Q: What does r2SCAN+rVV10 give for La8As3PSe4 [R-3m]?
A: The ε_2^inter(3 eV) is 5.0 and the ε_2^inter(5 eV) is 7.9.

Q: What does r2SCAN+rVV10 give for Bi2Na2RbFr3 [P3m1]?
A: The effective mass of holes in the a–b plane is 3.0 m_0 and the hole effective mass along [001] is 3.5 m_0.

Task: estimate the r2SCAN shifted to the HSE06 gap result for LiYAs2O7 [C2].
Answer: n(589 nm) at 8° from the a axis 1.71, n(589 nm) nearly ⊥ ab 1.72 and n_b(589 nm) 1.73

Task: estimate the r2SCAN result for Mg2HfPd3 [Cmmm].
Answer: closest Mg–Pd contact distance 2.75 Å and closest Hf–Pd contact distance 2.76 Å

Task: estimate the r2SCAN result for Rh3TbB2 [P6/mmm].
Answer: real part of the dielectric function at 633 nm -3.1 and imaginary part of the dielectric constant at a wavelength of 633 nm 16

Task: estimate the r2SCAN result for Rb2Ag(SCN)3 [P21/c].
Answer: electron effective mass m* 0.99 m_0

Task: estimate the r2SCAN+rVV10 result for SnBeTl2Te4 [I-42m].
Answer: average Bader volume of Tl 28.6 Å³, average Bader volume of Be 3.4 Å³, average Bader volume of Sn 23.5 Å³ and average Bader volume of Te 40.4 Å³

Task: estimate the r2SCAN+U+rVV10 result for SnCoBr6 [C2/c].
Answer: m_e* along b 1.2 m_0, electron effective mass m_e* along the a direction 5.5 m_0 and electron effective mass along [001] 43 m_0

Q: What does r2SCAN give for antiperovskite Cr3AsN?
A: The ε_2^inter(3 eV) is 15 and the ε_2^inter(5 eV) is 9.5.

Task: estimate the r2SCAN+rVV10 shifted to the HSE06 gap result for C16H22CdN4O8 [P-1].
Answer: calculated optical absorption onset relative to E_g 0.14 eV, lowest photon energy with direct absorption coefficient α_dir ≥ 10 μm⁻¹ 3.42 eV, α_direct at λ = 589 nm 0.00 per μm and ideal solar conversion efficiency of a 0.5 micron thick PV cell without phonon-assisted absorption 2.1 %

Q: What does r2SCAN give for RuCo [Pmma]?
A: The width of the hyperbolic frequency range is 0.00 eV and the interband ε_2 averaged over 800–2500 nm is 82.

Task: estimate the r2SCAN+rVV10 result for SnEu2LaN [P4/mmm].
Answer: average Bader volume of La 23.9 Å³, average Bader volume of Eu 21.1 Å³, average Bader volume of Sn 46.5 Å³ and average Bader volume of N 15.6 Å³

Task: estimate the r2SCAN+rVV10 result for Fr2NaI [P4/mmm].
Answer: worst-axis ρ_0λ 113 ×10⁻¹⁶ Ω m²

Q: What does r2SCAN give for GaAu3Ba3 [C2/m]?
A: The Ga 4p orbital occupancy per atom is 2.7 and the centroid of the occupied Ga 4p PDOS (E_F = 0) is -2.27 eV.

Task: estimate the r2SCAN+rVV10 result for CsBr2 [I4/mmm].
Answer: Cs 5p orbital occupancy per atom 6.0, normalized first moment of the occupied Cs 5p projected density of states about the VBM -6.77 eV, Br 4p orbital occupancy per atom 5.4 and normalized first moment of the occupied Br 4p projected density of states about the VBM -1.37 eV

Task: estimate the HSE06 result for CsRbNaAs [P63mc].
Answer: calculated band gap 0.82 eV

Task: estimate the r2SCAN result for Sc4CoRh3 [P4/mmm].
Answer: real part of the dielectric function at 633 nm -3.5 and imaginary part of the dielectric constant at a wavelength of 633 nm 12

Task: estimate the r2SCAN+rVV10 shifted to the HSE06 gap result for K5HCl4 [R-3m].
Answer: lowest photon energy with direct absorption coefficient α_dir ≥ 1 μm⁻¹ 5.38 eV, calculated optical absorption onset relative to E_g 0.69 eV, lowest photon energy with direct absorption coefficient α_dir ≥ 10 μm⁻¹ 5.45 eV, α_direct at λ = 589 nm 0.00 per μm and ideal solar conversion efficiency of a 0.5 micron thick PV cell without phonon-assisted absorption 0.0 %

Q: What does r2SCAN give for Zn2K3F9 [P-3m1]?
A: The ε_2^inter(3 eV) is 0.80 and the ε_2^inter(5 eV) is 0.28.

Task: estimate the r2SCAN result for Al5InLa5 [P-6m2].
Answer: V_zz at the In nucleus 3.22 ×10²¹ V/m², η_Q(In) 0.00, magnitude of C_Q(In) 60.2 MHz and highest In NQR frequency 10.0 MHz

Q: What does r2SCAN shifted to the HSE06 gap give for WSrO4 [P4/nbm]?
A: The long-wavelength refractive index is 1.93, the ε_∞ is 3.71, the RI at 589 nm is 1.96, the birefringence Δn at long wavelengths is 0.068, the birefringence at a wavelength of 589 nm is 0.073 and the Abbe's number is 39.
In the lab, WSrO4 (scheelite, I41/a) shows a refractive index of 1.8897 (single crystal, at 632.8 nm, in the basal plane, minimum deviation prism).

Q: What does HSE06 give for CrNaBr4 [C2/m]?
A: The calculated band gap is 2.27 eV.

Task: estimate the r2SCAN result for CoSc4 [I4/m].
Answer: stiffness matrix element C16 19.9 GPa

Task: estimate the HSE06 result for AmScO3 [Pnma].
Answer: calculated E_g^dir 2.87 eV

Q: What does r2SCAN+rVV10 give for MgK2S2 [Ibam]?
A: The average partial charge on potassium by Bader partitioning is 0.81 e, the average partial charge on magnesium by Bader partitioning is 1.65 e and the average partial charge on sulfur by Bader partitioning is -1.63 e.

Task: estimate the r2SCAN+rVV10 result for Ba4AsP2 [I-42d].
Answer: free-carrier plasma frequency 1.26 eV, rms Fermi velocity ⟨v_F²⟩^(1/2) 1.42 ×10⁵ m/s, figure of merit ρ_0λ 52.6 ×10⁻¹⁶ Ω m², minimum plasma frequency 1.25 eV, largest intraband plasma frequency 1.26 eV and product of bulk resistivity and mean free path (ρ_0λ) along the optimal axis 51.7 ×10⁻¹⁶ Ω m²

Task: estimate the r2SCAN result for Ga4Zn3PdBa2 [P-4m2].
Answer: closest Pd–Ga contact distance 2.57 Å, closest Zn–Ga contact distance 2.57 Å and closest Ba–Zn contact distance 3.46 Å

Q: What does r2SCAN give for herbertsmithite (Cu3ZnO6H6Cl2)?
A: The splitting between the top valence band and the next same-spin band is 0.01 eV.

Q: What does r2SCAN give for Zn2HfGe [P4/mmm]?
A: The volume per atom is 16.1 Å³ per atom.

Q: What does r2SCAN give for AlAu3Cu [C2/m]?
A: The volume-normalized absorption cross section of a small nanosphere in water (400–700 nm) is 25 μm²/μm³ and the volume-normalized absorption cross section of a small nanosphere in water (700–1350 nm) is 2.5 μm²/μm³.

Task: estimate the r2SCAN+rVV10 shifted to the HSE06 gap result for C4H9N9O5 [P-1].
Answer: n(589 nm) at 18° from the a axis 1.56, RI at 589 nm (36° from the c axis) 2.00 and refractive index at 589 nm for light polarized at 31° to b 2.11

Task: estimate the r2SCAN result for Ga3Ni12Ti [P4/mmm].
Answer: V_zz at the Ti nucleus 0.45 ×10²¹ V/m², η_Q(Ti) 0.00, magnitude of C_Q(Ti) 2.66 MHz and highest Ti NQR frequency 0.570 MHz